| Crystal | Case | Functional | Remark | Binding energy E_b of the molybdenum 3d5/2 level with respect to the Fermi energy after calibration to one experimental line [eV] | XPS chemical shift of Mo 3d5/2 from the substrate component [eV] | Mo 3d5/2 XPS shift due to initial-state effects, measured from the substrate's own peak [eV] | Final-state contribution to the Mo 3d5/2 core-level shift relative to the substrate peak [eV] |
|---|---|---|---|---|---|---|---|
| adsorbate-free Mo (110) facet | surface Mo atom (bonded to 10 Mo, and to C and Al of the adsorbate; 0.1 Å above the adsorbate-free surface's top heavy atom) beside the adsorbed product of the step AlMe2* → AlMe* + Me* (earlier: AlMe3 monomer dissociates at its bond to Me), adsorbed at an areal density of 0.89/nm² | r²SCAN ΔSCF on r²SCAN+rVV10 geometries | its lab check passed, but had no case like this; the product may have lower forms | 227.83 | -0.07 | 0.02 | -0.09 |